Within DFT-PBEsol, MgCdSe2 in P-4m2 is found to have a bulk modulus of 50 GPa.

NaMg2AlTe4 in I-42m (pressurized to 1.5 GPa) was studied in DFT-HSE06, where its calculated band gap equals 2.98 eV.

Within DFT-HSE06, chalcopyrite CuGaTe2 in I-42d is found to have a density of 5.832 g/cm³, a mean distance to the nearest neighbour of 2.607 Å, a lattice constant a of 6.064 Å, a lattice constant c of 12.03 Å and a mean distance from Te to its 4 nearest neighbours of 2.619 Å. In experiments on CuGaTe2 (I-42d), the density is 5.95 g/cm³ (chalcopyrite, 298 K) and a = 6.013, c = 11.93 Å (chalcopyrite, 298 K).

HfZr4S3Se7 in P3m1 was studied in r2SCAN+D3(BJ) (remark: without LO-TO splitting), where its highest zone-center phonon frequency equals 324 cm⁻¹.

Within DFT-r2SCAN, NH4At in Imm2 (biaxial ε_∥ = +1%, (001) plane) (remark: without LO-TO splitting) is found to have a highest zone-center phonon frequency of 3424 cm⁻¹.

Ba2Zn2GePb in Amm2 was studied in DFT-PBEsol, where its density of states within about 0.4 eV of the Fermi level equals 0.411 states/eV per atom and its highest zone-centre vibration of the computed cell equals 189.6 cm⁻¹.

Within DFT-PBEsol, Ba2SrSb2 in P-3m1 is found to have an elastic constant C33 of 45.46 GPa, an elastic constant C44 of 15.53 GPa, a Poisson's ratio (Hill average) of 0.310, a longitudinal speed of sound in a polycrystal of 3.066 km/s, a transverse speed of sound in a polycrystal of 1.609 km/s and an elastic Debye temperature of 155.2 K.

CdZn3S2Se2 in Amm2 was studied in PBEsol+D3(BJ) (remark: doubtful: it includes the strain energy of another functional's geometry), where its formation energy equals -0.66 eV per atom.

Within rev-vdW-DF2, MgCd4SeTe4 in R3m is found to have a calculated band gap of 0.35 eV.

Within DFT-PBEsol, Ca6AlGa3As8 in P1 is found to have a formation energy of -0.88 eV per atom.

Within DFT-PBEsol, InGa2AlO6 in P1 is found to have a bulk modulus of 182 GPa.

Within WC, CaS3 in Aea2 is found to have a formation energy of -1.03 eV per atom.